Computed values

Formula & Symmetry & Case & Method & Lowest optical phonon at the zone centre (negative if imaginary) [cm⁻¹] \\
\hline
Sb2SSeTe & P2_1/m & under biaxial strain of +2% in the (010) plane & rVV10 & 35.15 \\
CrB-type tantalum monoboride & - & uniaxially strained by +1.5% along [001] & optB88-vdW & 160.0 \\